## tetragonal BiOI (P4/nmm)
r²SCAN+D3(BJ) results
elastic constant C33: 28.99 GPa
elastic constant C44: 12.32 GPa
Poisson's ratio (Hill average): 0.244

## Tl3ClBr2 (P-3m1)
HSE06 results
elastic constant C33: 22.06 GPa
elastic constant C44: 10.52 GPa
Poisson's ratio (Hill average): 0.330
longitudinal speed of sound in a polycrystal: 2.075 km/s
transverse speed of sound in a polycrystal: 1.046 km/s
elastic Debye temperature: 104.6 K

## 1T-zirconium diselenide, pressure: 0.5 GPa
optB88-vdW results
elastic constant C33: 47.27 GPa
elastic constant C44: 12.25 GPa
Poisson's ratio (Hill average): 0.239

## intermetallic CoNi2Al3 (#164)
PBEsol results
elastic constant C33: 360.2 GPa
elastic constant C44: 60.08 GPa
Poisson's ratio (Hill average): 0.329
longitudinal speed of sound in a polycrystal: 6.642 km/s
transverse speed of sound in a polycrystal: 3.352 km/s
elastic Debye temperature: 494.4 K

## LaPdP (lanthanum palladium phosphide) (#194)
r2SCAN results
elastic constant C33: 143.1 GPa
elastic constant C44: 42.05 GPa
Poisson's ratio (Hill average): 0.311
longitudinal speed of sound in a polycrystal: 4.873 km/s
transverse speed of sound in a polycrystal: 2.555 km/s
elastic Debye temperature: 307.8 K

## HfTi2S6 (hafnium titanium sulfide) (#162)
r²SCAN+D3(BJ) results
elastic constant C33: 43.99 GPa
elastic constant C44: 13.03 GPa
Poisson's ratio (Hill average): 0.213

## ordered Cd0.75Zn0.25S0.75Se0.25 (#123)
PBEsol results
elastic constant C33: 145.2 GPa
elastic constant C44: 34.84 GPa
Poisson's ratio (Hill average): 0.306
longitudinal speed of sound in a polycrystal: 4.660 km/s
transverse speed of sound in a polycrystal: 2.465 km/s
elastic Debye temperature: 304.5 K

## ordered AuAl0.5Ga0.5O2 (#166)
PBEsol results
elastic constant C33: 480.8 GPa
elastic constant C44: 31.68 GPa
Poisson's ratio (Hill average): 0.339
longitudinal speed of sound in a polycrystal: 5.213 km/s
transverse speed of sound in a polycrystal: 2.575 km/s
elastic Debye temperature: 381.2 K

## RbMgAgTe2 (I-4m2)
AM05 results
elastic constant C33: 31.10 GPa
elastic constant C44: 6.50 GPa
Poisson's ratio (Hill average): 0.296
longitudinal speed of sound in a polycrystal: 2.580 km/s
transverse speed of sound in a polycrystal: 1.388 km/s
elastic Debye temperature: 145.8 K

## CaSnCl6 (calcium tin chloride) (#149)
r2SCAN results
elastic constant C33: 49.52 GPa
elastic constant C44: 18.32 GPa
Poisson's ratio (Hill average): 0.291
longitudinal speed of sound in a polycrystal: 3.909 km/s
transverse speed of sound in a polycrystal: 2.123 km/s
elastic Debye temperature: 236.9 K

## intermetallic Ta2W2Ir (#139)
r2SCAN results
elastic constant C33: 420.4 GPa
elastic constant C44: 92.75 GPa
Poisson's ratio (Hill average): 0.375

## intermetallic Sc4PtNi2In (#166)
r2SCAN results
elastic constant C33: 173.3 GPa
elastic constant C44: 29.75 GPa
Poisson's ratio (Hill average): 0.353
longitudinal speed of sound in a polycrystal: 4.732 km/s
transverse speed of sound in a polycrystal: 2.253 km/s
elastic Debye temperature: 288.5 K

## BaBrHO (#186)
r2SCAN results
elastic constant C33: 57.50 GPa
elastic constant C44: 5.58 GPa
Poisson's ratio (Hill average): 0.350
longitudinal speed of sound in a polycrystal: 3.291 km/s
transverse speed of sound in a polycrystal: 1.580 km/s
elastic Debye temperature: 184.1 K

## intermetallic TaIr3Al2 (#123), pressure: 5 GPa
HSE06 results
elastic constant C33: 498.4 GPa
elastic constant C44: 171.3 GPa
Poisson's ratio (Hill average): 0.268
longitudinal speed of sound in a polycrystal: 5.644 km/s
transverse speed of sound in a polycrystal: 3.177 km/s
elastic Debye temperature: 438.4 K

## CsLi2Cl3 (cesium lithium chloride) (#115), using the CsLi2Br3 cell parameters
HSE06 results
elastic constant C33: 16.89 GPa
elastic constant C44: 4.63 GPa
Poisson's ratio (Hill average): 0.228
longitudinal speed of sound in a polycrystal: 2.693 km/s
transverse speed of sound in a polycrystal: 1.599 km/s
elastic Debye temperature: 169.0 K

## CaInBr3 (calcium indium bromide) (#160)
r2SCAN results
elastic constant C33: 24.32 GPa
elastic constant C44: 12.64 GPa
Poisson's ratio (Hill average): 0.293
longitudinal speed of sound in a polycrystal: 2.929 km/s
transverse speed of sound in a polycrystal: 1.584 km/s
elastic Debye temperature: 157.4 K

## ZnHfO3 (zinc hafnium oxide) (#148), using the ZnTiO3 cell parameters
PBEsol results
elastic constant C33: 314.9 GPa
elastic constant C44: 63.00 GPa
Poisson's ratio (Hill average): 0.397
longitudinal speed of sound in a polycrystal: 6.185 km/s
transverse speed of sound in a polycrystal: 2.556 km/s
elastic Debye temperature: 396.2 K

## MgSnH6 (magnesium tin hydride) (#149)
PBEsol results
elastic constant C33: 75.15 GPa
elastic constant C44: 29.70 GPa
Poisson's ratio (Hill average): 0.203
longitudinal speed of sound in a polycrystal: 4.564 km/s
transverse speed of sound in a polycrystal: 2.785 km/s
elastic Debye temperature: 423.3 K

## Ce2ZnNiN (P4/mmm)
r2SCAN results
elastic constant C33: 158.9 GPa
elastic constant C44: 42.28 GPa
Poisson's ratio (Hill average): 0.303
longitudinal speed of sound in a polycrystal: 4.604 km/s
transverse speed of sound in a polycrystal: 2.449 km/s
elastic Debye temperature: 309.1 K

## AgScTe2 (silver scandium telluride) (#122)
PBEsol results
elastic constant C33: 52.20 GPa
elastic constant C44: 6.11 GPa
Poisson's ratio (Hill average): 0.443
longitudinal speed of sound in a polycrystal: 3.179 km/s
transverse speed of sound in a polycrystal: 1.018 km/s
elastic Debye temperature: 107.9 K

## Y2OsPt3Si4 (P-4m2)
PBEsol results
elastic constant C33: 267.6 GPa
elastic constant C44: 76.37 GPa
Poisson's ratio (Hill average): 0.315
longitudinal speed of sound in a polycrystal: 5.169 km/s
transverse speed of sound in a polycrystal: 2.686 km/s
elastic Debye temperature: 350.4 K

## Hf5C4O (R-3m), on the lattice of Ti5C4O
r2SCAN results
elastic constant C33: 758.7 GPa
elastic constant C44: 355.5 GPa
Poisson's ratio (Hill average): 0.266
longitudinal speed of sound in a polycrystal: 7.470 km/s
transverse speed of sound in a polycrystal: 4.216 km/s
elastic Debye temperature: 645.8 K

## Ba2Pt2Pd2Sb3 (I-4m2)
PBEsol results
elastic constant C33: 140.7 GPa
elastic constant C44: 31.71 GPa
Poisson's ratio (Hill average): 0.341
longitudinal speed of sound in a polycrystal: 3.702 km/s
transverse speed of sound in a polycrystal: 1.820 km/s
elastic Debye temperature: 208.7 K

## intermetallic Sr2NiAu (#194)
PBEsol results
elastic constant C33: 30.37 GPa
elastic constant C44: 5.70 GPa
Poisson's ratio (Hill average): 0.334
longitudinal speed of sound in a polycrystal: 2.705 km/s
transverse speed of sound in a polycrystal: 1.351 km/s
elastic Debye temperature: 143.2 K

## TiGeO4 (I41/amd)
r2SCAN results
elastic constant C33: 358.6 GPa
elastic constant C44: 81.29 GPa
Poisson's ratio (Hill average): 0.350
longitudinal speed of sound in a polycrystal: 8.206 km/s
transverse speed of sound in a polycrystal: 3.942 km/s
elastic Debye temperature: 602.3 K

## intermetallic CaTi2In4 (#139)
PBEsol results
elastic constant C33: 117.9 GPa
elastic constant C44: 48.71 GPa
Poisson's ratio (Hill average): 0.260
longitudinal speed of sound in a polycrystal: 4.526 km/s
transverse speed of sound in a polycrystal: 2.577 km/s
elastic Debye temperature: 306.8 K

## intermetallic Rh5Co (#123)
PBEsol results
elastic constant C33: 422.5 GPa
elastic constant C44: 203.3 GPa
largest spin moment on one atom: 1.597 μB
Poisson's ratio (Hill average): 0.254
longitudinal speed of sound in a polycrystal: 6.374 km/s
transverse speed of sound in a polycrystal: 3.662 km/s

## Zr2Ir3CuSi4 (zirconium iridium copper silicide) (#115)
PBEsol results
elastic constant C33: 253.3 GPa
elastic constant C44: 71.36 GPa
Poisson's ratio (Hill average): 0.403
longitudinal speed of sound in a polycrystal: 5.058 km/s
transverse speed of sound in a polycrystal: 2.043 km/s
elastic Debye temperature: 277.1 K

## Ca2F2Se (#164), using the Ca2SF2 cell parameters
HSE06 results
elastic constant C33: 152.4 GPa
elastic constant C44: 53.32 GPa
Poisson's ratio (Hill average): 0.280
longitudinal speed of sound in a polycrystal: 6.080 km/s
transverse speed of sound in a polycrystal: 3.363 km/s
elastic Debye temperature: 430.2 K

## I4Rb2S (#139)
r2SCAN results
elastic constant C33: 14.82 GPa
elastic constant C44: 5.19 GPa
Poisson's ratio (Hill average): 0.258
longitudinal speed of sound in a polycrystal: 2.080 km/s
transverse speed of sound in a polycrystal: 1.188 km/s
elastic Debye temperature: 109.2 K

## intermetallic LaIr2Zn2 (#139)
HSE06 results
elastic constant C33: 187.5 GPa
elastic constant C44: 21.78 GPa
Poisson's ratio (Hill average): 0.361
longitudinal speed of sound in a polycrystal: 3.765 km/s
transverse speed of sound in a polycrystal: 1.755 km/s
elastic Debye temperature: 221.7 K

## SrCd2As2 (strontium cadmium arsenide) (#164)
PBEsol results
elastic constant C33: 85.03 GPa
elastic constant C44: 26.89 GPa
Poisson's ratio (Hill average): 0.257
longitudinal speed of sound in a polycrystal: 3.938 km/s
transverse speed of sound in a polycrystal: 2.252 km/s
elastic Debye temperature: 254.6 K